DFT results

TlAgF$_2$ [C2/c, monoclinic] by r²SCAN+rVV10 => net moment 0.0 μB/atom
MnFeCo$_4$AlSi [P4/mmm, tetragonal] by r2SCAN meta-GGA => net moment 1.2 μB/atom
Cs$_2$Li$_3$CrO$_4$ [Ibam, orthorhombic] by r2SCAN meta-GGA => net moment 0.0 μB/atom
ZnIn2S4 [P3m1] by r²SCAN+rVV10 => net moment 0.0 μB/atom
GaAl(PO$_4$)$_2$ [C2, monoclinic] by r2SCAN meta-GGA => net moment 0.0 μB/atom
Cs$_2$PbHgF$_6$ [Fm$\bar{3}$m, cubic] by r²SCANh => net moment 0.0 μB/atom
Mg$_2$TaO$_3$(BO$_3$) [Cmcm, orthorhombic] by r2SCAN meta-GGA => net moment 0.0 μB/atom
WIrPt [Pnma] by r2SCAN meta-GGA => net moment 0.0 μB/atom
wurtzite-derived Zn$_2$PN$_3$ by GGA-PBE => net moment 0.0 μB/atom
Th$_3$Pt$_3$Bi$_4$ [R3m, rhombohedral] by r2SCAN meta-GGA => net moment 0.0 μB/atom
Li$_3$B$_2$O$_4$F [P$\bar{1}$, triclinic] by r2SCAN meta-GGA => net moment 0.0 μB/atom
germanium(IV) sulfide-II by r²SCAN+rVV10 => net moment 0.0 μB/atom